N vacancy plus H close to the interface between Si3N4 and a polar face of GaN, 5.1 Å into the amorphous Si3N4 from interface 1, the Ga face, (0001), of GaN against Si3N4 by HSE (remark: one site in one model; includes a wider rearrangement of the stack; the passivant doesn't stay bonded at the defect; its rebonding leaves an atom further out short of a bond; its depth differs with its charge; not checked against measurements) => E_B for H relative to H_i 1.8 Å into a-Si3N4 (E_F at GaN midgap, E_B > 0 bound) -0.36 eV, E_B for H relative to H_i 1.8 Å into a-Si3N4 (E_F at GaN CBM, E_B > 0 bound) 0.18 eV